Computed values

formula & functional & remark & N-H bond length in the transition state (breaking bond) [Å] & d(H–O) at the transition state for the incipient bond [Å] & magnitude of the TS imaginary frequency with the slab atoms held fixed [cm⁻¹] & q$_{ads}$(TS), net Bader charge [e] & ΔE$_{ZPE}$‡ for the forward reaction [eV] \\
\hline
reaction of adsorbed NH with adsorbed O to give adsorbed OH and adsorbed N on the Al-terminated (10-11) surface of Ni$_{2}$Al$_{3}$ & rev-vdW-DF2 & a much lower path may exist & 1.31 & 1.22 & 1291 & -3.23 & -0.10 \\